Q: What does evGW@r²SCAN give for Ag2BrI [P42cm, #101]?
A: The calculated band-gap energy is 3.9 eV.